First-principles data

La₄AsS₃ in No. 166 was studied in PET-OMat-S (machine-learned potential), where its K_0 equals 75 GPa.